First-principles data

compound  symmetry  method  result
YSc₂Sn intermetallic  No. 63  r2SCAN meta-GGA  calculated density 4.70 g/cm^3; signed distance to the hull of all other phases (positive above) 23 meV atom⁻¹; energy of cohesion 4.41 eV per atom; total DOS at the Fermi energy 0.65 per eV per atom
V₂O₁₁Se₂  No. 15  r2SCAN meta-GGA  calculated density 3.70 g/cm^3; signed distance to the hull of all other phases (positive above) 28 meV atom⁻¹; energy of cohesion 4.47 eV per atom